DFT results

r²SCAN run on NaLiSn4Cl10 in I422, pressurized to 2 GPa finished: lattice parameter a = 7.652 Å, unit-cell parameter c = 13.13 Å, D_calc = 3.712 g cm⁻³, mean nearest-neighbour distance = 2.684 Å, minimum first-shell coordination distance d_min of Li = 2.976 Å, maximum first-shell Li–neighbour separation r_max = 2.976 Å
r²SCAN+rVV10 run on MnPdPtO6 in P-31c, NSP calculation finished: lattice parameter a = 5.225 Å, unit-cell parameter c = 8.313 Å, D_calc = 7.645 g cm⁻³, mean nearest-neighbour distance = 1.929 Å